Computed values

LaAs [Cmcm, No. 63] / DFT (r2SCAN) / E$_{f}$: -1.6 eV/atom; vs measured: LaAs (NaCl structure, Fm-3m): formation enthalpy -73 kcal/mol